DFT results

[r2SCAN meta-GGA] In2WN2 (#166): atomic volume = 15.7 Å^3/atom
[r2SCAN+U] YMnBO5 (#2): atomic volume = 9.7 Å^3/atom